Rb$_2$Se$_2$O$_7$ [C2/c] by r2SCAN -> computed least direct gap 4.12 eV
NiV$_2$F$_{12}$ [P$\bar{1}$] by r2SCAN+U+rVV10 (remark: without LO-TO splitting) -> top optical phonon 796 cm⁻¹
CuAl$_5$S$_8$ thiospinel, T = 600 K by r2SCAN -> lattice thermal conductivity 3.8 W/(m K), isotopically pure lattice thermal conductivity 3.8 W/(m K), lattice thermal conductivity in 100 nm grains 2.6 W/(m K), lattice thermal diffusivity 1.7 mm²/s, isochoric heat capacity 2.26 MJ/(m³ K), heat capacity weighted anharmonic linewidth percent of frequency 3.6
Hg4CdS5 [P3m1] by r2SCAN+SOC (remark: The undoped crystal's own electrons and holes change the coefficient by 10 μV/K or more up to 10¹⁹ per cm³ at 300 K, up to 10²⁰ at 600 K and up to 10²⁰ at 900 K, and the second set's often at heavier doping and lower temperature too. Those values, of which some even have their sign reversed, hang on the gap, and on giving electrons and holes the same relaxation time. r2SCAN usually makes a gap too narrow. HSE06 gives these bands a gap of 0.64 eV) -> undoped Seebeck coefficient with scattering by density of states (300 K) -84 μV/K, undoped Seebeck coefficient with scattering by density of states (600 K) -51 μV/K, undoped Seebeck coefficient with scattering by density of states (900 K) -40 μV/K
TaSiAs [P4/nmm] by r2SCAN+SOC (remark: The undoped crystal's own electrons and holes change the coefficient by 10 μV/K or more up to 10²¹ per cm³ at 300 K, up to 10²¹ at 600 K and up to 10²¹ at 900 K, and the second set's often at heavier doping and lower temperature too. Those values hang on the overlap, and on giving electrons and holes the same relaxation time. r2SCAN can close a real gap. HSE06 gives these bands no gap) -> undoped Seebeck coefficient (a, 300 K) 17 μV/K, undoped Seebeck coefficient (a, 600 K) 14 μV/K, undoped Seebeck coefficient (a, 900 K) 14 μV/K, undoped Seebeck coefficient (c, 300 K) -18 μV/K, undoped Seebeck coefficient (c, 600 K) -28 μV/K, undoped Seebeck coefficient (c, 900 K) -29 μV/K
ZrSi$_2$ [Cmcm], T = 300 K by r2SCAN -> median free path (heat carriers) 44 nm, median speed (heat carriers) 3.7 km/s, median lifetime (heat carriers) 11 ps
Ba$_2$LaTaO$_6$ [P2$_1$/c], conduction electrons by r2SCAN+SOC -> Seebeck coefficient at 900 K (doping 1e+18 per cm³) -745 μV/K, Seebeck coefficient at 900 K (doping 1e+19 per cm³) -547 μV/K, Seebeck coefficient at 900 K (doping 1e+20 per cm³) -351 μV/K, Seebeck coefficient at 900 K (doping 1e+21 per cm³) -169 μV/K
AuSiP [R3m] by r2SCAN+SOC (remark: The undoped crystal's own electrons and holes change the coefficient by 10 μV/K or more up to 10¹⁹ per cm³ at 900 K, and the second set's often at heavier doping and lower temperature too. Those values hang on the gap, and on giving electrons and holes the same relaxation time. r2SCAN usually makes a gap too narrow. HSE06 gives these bands a gap of 1.34 eV) -> undoped Seebeck coefficient (a, 600 K) -490 μV/K, undoped Seebeck coefficient (a, 900 K) -336 μV/K, undoped Seebeck coefficient (c, 600 K) -418 μV/K, undoped Seebeck coefficient (c, 900 K) -244 μV/K